With HSE06, we obtain for lutetium cobalt boride (LuCo₂B₂) [Fddd] a calculated VBM–CBM gap of 0.00 eV.
With WC, we obtain for RuB [P-6m2] (+2% biaxial strain in the (10-10) plane, other dimensions held) a calculated VBM–CBM gap of 0.00 eV.
With HSE06, we obtain for K3AuO2 [Ibam] (on the lattice of K3AgO2) a calculated VBM–CBM gap of 3.35 eV.
Calculations on barium hafnium selenide (Ba₂HfSe₄) [I4/mmm] with MVS yield a calculated VBM–CBM gap of 1.08 eV.